DFT results

BaSnO3 crystallized in a perovskite lattice ((110) film at +2% biaxial strain, space group Cmmm) was studied in HSE06 on r2SCAN+rVV10 geometries (remark: not checked against measurements), where its calculated band gap equals 2.21 eV.
an adlayer of atomic Mo on Mo/Si-terminated tetragonal MoSi2(110) (surface cell area 1.25 nm²) was studied in rev-vdW-DF2 (remark: lies above a mixture of thinner and denser layers in rev-vdW-DF2), where its work function (3.2 per nm²) equals 4.08 eV, its mean Bader charge per adsorbate (3.2 per nm²) equals 0.05 e, its work function (5.6 per nm²) equals 4.14 eV, its mean Bader charge per adsorbate (5.6 per nm²) equals 0.03 e, its work function (7.2 per nm²) equals 4.28 eV and its mean Bader charge per adsorbate (7.2 per nm²) equals 0.03 e.
gaseous SiMeBr (name: bromo(methyl)silicon) was studied in ωB97M-V//ωB97X-D3(BJ), where its Si 3p share of the orbital emptied by vertical ionization equals 34 %, its Si 3s share of the orbital emptied by vertical ionization equals 25 %, its Br 4p share of the orbital emptied by vertical ionization equals 20 %, its C 2p share of the orbital emptied by vertical ionization equals 13 % and its root-mean-square radius of the orbital emptied by vertical ionization equals 1.9 Å.
Within transition-state theory on r2SCAN+rVV10, the reaction Mo(CO)6 → MoC6O6(NH2)* (in which the surface's Si-N bond parts, with what it took from the surface in brackets) at a full inhibitor layer of methanesulfonic acid (bound by MeSO3H + NH2* → CH3SO3* + NH3; 3.4 per nm²) on a-Si3N4 with an areal density of 4.3 per nm² for NH2 and 4.3 per nm² for NH (1.16 nm² supercell, gas pressure 10 Pa) (remark: not checked against measurements; an unconfirmed saddle; its edge-sharing tetrahedra may be unusually reactive; one patch of a glass that a learned potential made; the slab has a lower form; with estimated vibrations) is found to have a log10 of the prefactor of the reaction from the adsorbed state in s⁻¹ (250 °C) of 12.2 and a log10 of the rate constant of the reaction from the adsorbed state in s⁻¹ (250 °C) of -10.5.
An O atom (neighbours Zn at 1.93 Å (which has 3 O), Zn at 2.00 Å (4 O), Zn at 2.01 Å (4 O), Zn at 2.01 Å (4 O); 2.21 Å from the defect) at an O vacancy (charge +1; the missing O was bonded to 1 In and 3 Zn; nearest metals In at 1.6 Å, Zn at 2.0 Å, Zn at 2.2 Å, Zn at 2.6 Å and Zn at 3.0 Å) in a-InGaZnO (In:Ga:Zn = 5:1:6) was studied in LAK on r2SCAN geometries (remark: not checked against measurements; a learned potential made the glass; this form is never the stable one in HSE06), where its isotropic ¹⁷O hyperfine coupling equals -62.2 MHz, its principal ¹⁷O hyperfine value (smallest in size) equals -52.0 MHz, its principal ¹⁷O hyperfine value (middle in size) equals -52.1 MHz and its principal ¹⁷O hyperfine value (largest in size) equals -82.6 MHz.
the isolated neutral Se–Xe diatomic system (sign convention: + for a positive Xe end, state: lowest found) was studied in scalar-relativistic r2SCAN, where its dipole moment (1.3 Å apart) equals 0.99 D, its dipole moment (1.4 Å apart) equals 1.26 D, its dipole moment (1.5 Å apart) equals 1.59 D, its dipole moment (1.6 Å apart) equals 1.94 D, its dipole moment (1.8 Å apart) equals 2.60 D and its dipole moment (2 Å apart) equals 3.12 D.
Within HSE06 on r2SCAN geometries, an H atom (neighbours Ga at 1.56 Å (which has 3 O), In at 2.31 Å (4 O); nearest O at 2.58 and 2.76 Å) at an O vacancy holding one H (charge -1; as H on metal; the missing O was bonded to 1 In and 2 Ga; nearest metals Ga at 1.6 Å, In at 2.3 Å, Ga at 2.6 Å, Zn at 3.5 Å and Ga at 3.5 Å) in amorphous InGaZnO4 with a low mass density of 5.53 g cm⁻³ (remark: such values missed their lab check, which had only other elements; a learned potential made the glass; metals trap two of the electrons, and in HSE06 such forms are almost never as stable as charge +1; includes a lasting rearrangement of the glass) is found to have a quadrupole coupling C_Q of ²H of 0.076 MHz and a field-gradient asymmetry η of 0.13.
the dissociation of cyclo[CH2CH2CHCHCH]* into CpH* and H* on the Ir(211) surface was studied in RPBE//rev-vdW-DF2 (remark: not checked against measurements), where its reaction energy (each species adsorbed separately) equals -0.69 eV.
Within r2SCAN meta-GGA, an In atom (neighbours O at 2.07, 2.11, 2.11 and 2.16 Å; nearest metal Zn at 3.16 Å; 2.31 Å from the defect) at an O vacancy (charge +2; the missing O was bonded to 3 In and 1 Ga; nearest metals Ga at 2.2 Å, In at 2.3 Å, In at 2.4 Å, In at 2.5 Å and Zn at 3.2 Å) in a-InGaZnO (In:Ga:Zn = 3:1:2) (remark: such values missed their lab check, which had only other elements; a learned potential made the glass) is found to have a quadrupole coupling C_Q of ¹¹⁵In of 388 MHz and a field-gradient asymmetry η of 0.65.
Within ωB97M-V with measured sublimation enthalpies and rev-vdW-DF2's formation energy of the solid, the reaction Ni(iPr-dad)2(g) + SiH4(g) → NiSi(s) + 10/3 CH3CHCH2(g) + 2 CH3CN(g) + 2 HCN(g) + 4 H2(g) (iPr-dad: 1,4-diisopropyl-1,4-diazabutadiene) (remark: this method missed its lab check) is found to have a reaction enthalpy at 298 K of 3.71 eV.
Within optB86b-vdW, 1L-GaS on polar 1L-CuInP2S6 (√3×√3 overlayer rotated by 30° on a 1×1 polar layer strained to match it, the polar layer's out-of-plane polarization pointing away from GaS, which sits on the face lacking Cu) (remark: not checked against measurements) is found to have a calculated band gap of 1.30 eV.
A Ga atom (neighbours O at 1.82, 1.85, 1.90 and 1.92 Å; nearest metal Zn at 2.82 Å; 4.59 Å from the defect) at an O vacancy holding one H (charge 0; as H on metal; the missing O was bonded to 4 Zn; nearest metals Zn at 1.9 Å, Zn at 1.9 Å, Zn at 1.9 Å, Zn at 2.7 Å and Zn at 2.9 Å) in amorphous Ga-Zn-O with Ga:Zn = 1:5 was studied in LAK on r2SCAN geometries (remark: a learned potential made the glass; it may ionize in a larger cell; this form is never the stable one in HSE06), where its net s spin on the atom (in its PAW sphere) equals 0.002 electrons, its net p spin on the atom (in its PAW sphere) equals 0.002 electrons and its net d spin on the atom (in its PAW sphere) equals 0.001 electrons.
(Li, Si)-codoped w-AlN with Li on 2.08% and Si on 4.17% of cation sites (0 GPa, Al45Si2LiN48 quasirandom supercell, single configuration, one polar domain) was studied in HSE06 hybrid DFT (remark: not checked against measurements), where its elastic constant C11 equals 400 GPa, its elastic constant C12 equals 138 GPa, its elastic constant C13 equals 108 GPa, its elastic constant C33 equals 371 GPa and its elastic constant C44 equals 121 GPa.
Within scalar-relativistic PBE0, an isolated pair of neutral He and Ar atoms (lowest electronic state found, relative to the separate atoms) (remark: the same calculation in r2SCAN missed its lab check on noble gases' repulsion below 80 eV) is found to have an interaction energy (0.05 Å apart) of 7409.6 eV, an interaction energy (0.07 Å apart) of 4743.0 eV, an interaction energy (0.1 Å apart) of 2836.3 eV, an interaction energy (0.125 Å apart) of 2005.8 eV, an interaction energy (0.15 Å apart) of 1492.3 eV and an interaction energy (0.2 Å apart) of 920.7 eV.
Within RPBE on r2SCAN geometries, Ru impurity in TaN (tantalum mononitride) (space group P-6m2) (chemical potentials bounded by the elemental phases or spontaneous vacancy formation, competing compounds not considered) (remark: not checked against measurements) is found to have an equilibrium activation energy of diffusion as an interstitial, from its most stable site (Ta-rich) of 9.15 eV and an equilibrium activation energy of diffusion as an interstitial, from its most stable site (N-rich) of 11.04 eV.
The etch step *HfF + HF(g) → *HfF-F + H (on 1 O) (HF splitting its H-F bond; once the site has reacted with 1 HF) on bare monoclinic HfO2(-111) (1.31 nm² cell) was studied in r2SCAN+rVV10 (remark: not checked against measurements; a higher saddle may lie on the way; the saddle covers only a later part of the step), where its activation barrier (from the start of the path) equals 0.08 eV and its transition-state energy (relative to the separated reactants) equals -1.48 eV.
The reaction MoO2Cl2 → MoOCl2* + O* at a full inhibitor layer of bis(dimethylamino)dimethylsilane (bound by SiMe2(NMe2)2 → SiC6H17N2* + ½ H2; 1.9 per nm²) on bare Ru(0001) surface (1.57 nm² supercell) was studied in r2SCAN+rVV10 (remark: not checked against measurements; the inhibitors move aside, over an unknown barrier), where its reaction energy (from the separated reactants to the adsorbed products) equals -2.34 eV.
Within r2SCAN meta-GGA, BaCdGe (space group P6_3/mmc) (r2SCAN-relaxed structure) (remark: its Fermi surface is small, so slight doping could change this greatly) is found to have a mean Fermi velocity of 4.13 ×10⁵ m/s.
Within B2GP-PLYP-D3(BJ)//ωB97X-D3(BJ), the gas-phase ion-pair formation e⁻ + AlMe3(NCMe) → AlMe2(NCMe)⁺ + CH3⁻ + e⁻ (NCMe: acetonitrile) (remark: not checked against measurements) is found to have a thermochemical threshold energy at 0 K of 8.15 eV.
gaseous HfFCl (name: chlorofluorohafnium) was studied in binary-encounter-Bethe (BEB) theory on Hartree-Fock orbitals with an ωB97M-V threshold (remark: not checked against measurements; Hartree-Fock's electronic state may differ from DFT's), where its total electron-impact ionization cross section at 10 eV equals 0.557 Å², its total electron-impact ionization cross section at 12 eV equals 1.09 Å², its total electron-impact ionization cross section at 15 eV equals 2.13 Å², its total electron-impact ionization cross section at 20 eV equals 4.01 Å², its total electron-impact ionization cross section at 30 eV equals 6.41 Å² and its total electron-impact ionization cross section at 50 eV equals 8.15 Å².
Within scalar-relativistic PBE0, an isolated pair of neutral C and Mg atoms (lowest electronic state found, head-on collision, by centre-of-mass energy) (remark: not checked against measurements) is found to have a distance of closest approach (at 1 eV) of 1.554 Å, a distance of closest approach (at 3 eV) of 1.450 Å, a distance of closest approach (at 10 eV) of 1.233 Å, a distance of closest approach (at 30 eV) of 0.933 Å, a distance of closest approach (at 100 eV) of 0.644 Å and a distance of closest approach (at 300 eV) of 0.4483 Å.
Within scalar-relativistic PBE0, the isolated neutral P–Os diatomic system (zero of energy at infinitely separated atoms, lowest electronic state obtained) (remark: not checked against measurements) is found to have an interaction energy (0.25 Å apart) of 10546.4 eV, an interaction energy (0.3 Å apart) of 6728.9 eV, an interaction energy (0.35 Å apart) of 4510.1 eV, an interaction energy (0.4 Å apart) of 3131.9 eV, an interaction energy (0.45 Å apart) of 2217.2 eV and an interaction energy (0.5 Å apart) of 1595.7 eV.
the aqueous half-reaction [Co(NH3)(H2O)5]³⁺ + e⁻ ⇌ [Co(NH3)(H2O)5]²⁺ was studied in r2SCAN-D4/SMD//B3LYP-D4 with 12 explicit outer waters (remark: the method's mean absolute error on like measurements is 0.30 V), where its standard reduction potential vs SHE equals 0.94 V.
Within transition-state theory on r2SCAN+rVV10, the reaction [C5H13O2Si]* + Hf(OtBu)4 → OtBu* + [C5H13O2Si]Hf(OtBu)3* (Hf(OtBu)4 = tetrakis(tert-butoxo)hafnium) at a full inhibitor layer of trimethoxy(propyl)silane (bound by Si(nPr)(OMe)3 → SiC5H13O2* + CH2O* + ½ H2; 2.0 per nm²) on bare W(110) surface (1.48 nm² supercell, gas pressure 10 Pa) (remark: not checked against measurements; from a constrained structure, not a true saddle; the final products' energy is unknown; with estimated vibrations) is found to have a log10 of the net rate per site in s⁻¹, ignoring competing reactions (150 °C) of -58.6, a log10 of the net rate per site in s⁻¹, ignoring competing reactions (250 °C) of -48.8 and a log10 of the net rate per site in s⁻¹, ignoring competing reactions (350 °C) of -42.1.
Within r2SCAN+rVV10 on r2SCAN geometries, Ni_i in amorphous CaMgSi2O6 (charge state +1, EF at midgap, averaged over the lowest-energy site of each cell) (remark: not checked against measurements; a learned potential made the glass) is found to have a solution energy (against bulk Ni) of 1.28 eV and a solution energy (against a free Ni atom) of -3.57 eV.
Interstitial B in Ni3Al (space group Pm-3m) (most stable site, B next to 6 Ni) was studied in r2SCAN meta-GGA (remark: run without spin, though r2SCAN would give the crystal moments), where its Bader charge of B equals -0.12 e and its Bader volume of B equals 6.1 Å³.
Within r2SCAN+rVV10, the reaction O-[C3H9Si]* + MoOCl4 → O-MoOCl3* + [C3H9Si]Cl at a full inhibitor layer of (dimethylamino)trimethylsilane (bound by SiMe3(NMe2) + H* → SiC3H9* + C2H7N; 2.8 per nm²), less one molecule per cell, on amorphous SiO2 film surface with an areal OH density of 4.1/nm² (1.45 nm² supercell) (remark: not checked against measurements; from a constrained structure, not a true saddle; one patch of a glass that a learned potential made; the slab has a lower form) is found to have a transition-state energy (relative to the separated reactants) of 1.39 eV and an activation barrier (from the adsorbed state) of 2.02 eV.
Within r2SCAN+rVV10, the ligand transfer F* + CCl4 → Cl* + CFCl3, which hands Cl to a top Zn atom (originally bonded to 4 F and 1 O) on fluorinated wurtzite ZnO(10-10) with 11.9 F/nm² (1.34 nm² surface cell) (remark: the product has a lower form; the surface is metastable, as it has a lower form) is found to have a zero-point correction to the reaction energy (from the separated reactants to the separated products) of 0.04 eV.
Within DFT-LDA, monoclinic (P21/c) Hf0.5Zr0.5O2 with Gd on 6.25% of the cation sites, Sc on 6.25% of the cation sites and compensating vacancies on 3.12% of the O sites (stress-free, one quasi-random Hf14Zr14Gd2Sc2O62 cell) (remark: not checked against measurements) is found to have a shortest edge of the pseudocubic cell of 5.121 Å, a middle edge of the pseudocubic cell of 5.151 Å and a longest edge of the pseudocubic cell of 5.268 Å.
Within ωB97M-V//ωB97X-D3(BJ), the reaction WF4(g) + e⁻ → WF3⁺(g) + F(g) + 2e⁻ (remark: not checked against measurements; a ground state's spin is unsure; spin-contaminated) is found to have a thermochemical threshold energy at 0 K of 13.88 eV.
Within r2SCAN meta-GGA, an O atom (bonded to 3 In; 3.71 Å from the defect) at an O vacancy (charge 0; the missing O was bonded to 3 In; nearest metals In at 1.8 Å, In at 1.8 Å, In at 3.0 Å, In at 3.2 Å and In at 3.5 Å) in a-InGaZnO (In:Ga:Zn = 10:1:1) (remark: not checked against measurements; a learned potential made the glass; with the core hole its sign may differ) is found to have an initial-state O 1s binding-energy shift (relative to its element's mean in the defect-free film) of -0.04 eV and an initial-state O 1s binding-energy shift (relative to the same atom without the defect) of -0.15 eV.
The point defect Sb_Hf in HfZrO4 (HZO) (space group Pc) (polar orthorhombic phase, Hf and Zr in alternate (001) planes, charge +1, atom: Hf with 7 O at 2.02 to 2.40 Å, 3.5 Å from the defect) was studied in r2SCAN ΔSCF (remark: such values missed their lab check, which had only other elements; the frozen core may make Hf's shifts 10 to 20% too large), where its core-level Hf 4f binding-energy shift (relative to the perfect crystal) equals 0.20 eV, its initial-state part of the Hf 4f shift (relative to the perfect crystal) equals 0.19 eV and its final-state (screening) part of the Hf 4f shift (relative to the perfect crystal) equals 0.01 eV.